Heusler TaCo2Al, rhenium-on-tantalum substitution, sublattice concentration 1/8 / r2SCAN meta-GGA / substitution energy 1.33 eV
monoclinic Mg2Cd2ZnTe5 in Cm, selenium-on-tellurium substitution (site 1 of 5), sublattice concentration 1/15 / r2SCAN meta-GGA / substitution energy -0.64 eV
orthorhombic Ti6Co5Cu in Immm, zinc-on-cobalt substitution (site 2 of 3), sublattice concentration 1/10 / MACE-MPA-0 (machine-learned potential) / substitution energy 0.64 eV
tetragonal Y2Pt9Sb in P4/mmm, titanium-on-yttrium substitution, sublattice concentration 1/4 / r2SCAN meta-GGA / substitution energy 0.73 eV